First-principles data

Compound	Case	Theory	Remark	Decadic logarithm of the rate per molecule (s⁻¹) at T = 200 °C with 100 Pa of the co-reactant	Decadic logarithm of the rate per molecule (s⁻¹) at T = 300 °C with 100 Pa of the co-reactant	Decadic logarithm of the rate per molecule (s⁻¹) at T = 400 °C with 100 Pa of the co-reactant
gas-phase reaction Ga(iPr)3 + HF → Ga(iPr)2F + C3H8	-	transition-state theory on CCSD(T)//PBE0-D3(BJ)	not checked against measurements; the barrier from the reactants' complex may be much higher	0.7	1.1	1.4
gas-phase reaction CoCp(cod) + NH3 → Co(NH2)(cod) + CpH	cod: 1,5-cyclooctadiene	transition-state theory on CCSD(T)//PBE0-D3(BJ)	not checked against measurements; the saddle lies below the separated products; a ground state's spin is unsure; the products need a change of spin; the barrier from the reactants' complex may be much higher	-22.5	-18.1	-15.0